amorphous 36.1Bi2O3·42.2BaO·21.8HfO2 by r2SCAN meta-GGA (remark: a learned potential made the glass) → total dielectric constant (electronic + ionic) 18.178
amorphous Sb11Se89 by r2SCAN meta-GGA → total dielectric constant (electronic + ionic) 9.379